DFT results

At the r2SCAN+rVV10 level, the reaction Si-O + HBr → Si-Br + H-O of one molecule with one Si-O bond in methyl-terminated OSG (SiCOH) with Me/Si ≈ 0.33 (Si30C10O55H30 cell) (averaged over 3 representative bonds) (remark: barely checked against measurements; the glass is a bond-switching model; probably about 0.2 eV too low, to judge by coupled cluster on molecules; at some sites the attacked bond doesn't fully break; at some sites a higher saddle may lie on the way) shows a transition-state energy (relative to the free gas and the empty glass) of 1.52 eV and an activation barrier (from the molecule's lowest state beside the bond) of 1.67 eV.

According to PBE0-D3(BJ) on r2SCAN+rVV10 geometries, the reaction Zr-O + NH3 → Zr-NH2 + H-O of one molecule with one Zr-O bond in Zr2Al2O7 (amorphous) (single 2.03 Å Zr–O bond, a low-TS, low-product choice, attacked Zr linked to 7 O, leaving O linked to 1 Al and 2 Zr at angles of 104° and 129° to the bond) (remark: barely checked against measurements; a learned potential made the glass; other bonds change too; probably about 0.2 eV too low, to judge by coupled cluster on molecules; the search is unsure in glasses with a metal; the attacked bond doesn't fully break) has a transition-state energy (relative to the free gas and the empty glass) of 0.97 eV.

According to PBE0-D3(BJ) on r2SCAN+rVV10 geometries, the reaction Hf-O + NH3 → Hf-NH2 + H-O of one molecule with one Hf-O bond in amorphous La2Hf2O7 (at one 1.99 Å bond picked for a low product, with the attacked Hf bonded to 5 O, and the leaving O to 2 Hf and 2 La at angles of 95°, 124° and 127° to the bond) (remark: barely checked against measurements; a learned potential made the glass; other bonds change too; probably about 0.2 eV too low, to judge by coupled cluster on molecules; the search is unsure in glasses with a metal; the attacked bond doesn't fully break; a higher saddle may lie on the way) has a transition-state energy (relative to the free gas and the empty glass) of 0.82 eV.

At the PBE0-D3(BJ) on r2SCAN+rVV10 geometries level, the reaction Nb-O + H2S → Nb-SH + H-O of one molecule with one Nb-O bond in Nb2O5 (amorphous) (scission of one 1.83 Å bond chosen for its low-energy product, with 5 O around the attacked niobium and 2 Nb subtending 109° at the leaving oxygen) (remark: barely checked against measurements; a learned potential made the glass; probably about 0.2 eV too low, to judge by coupled cluster on molecules; the search is unsure in glasses with a metal; the attacked bond doesn't fully break) shows a transition-state energy (relative to the free gas and the empty glass) of 0.21 eV and an activation barrier (from the molecule's lowest state beside the bond) of 0.48 eV.